HSE06 run on V₂In₂N (R3̄m) finished: formation energy = -0.51 eV per atom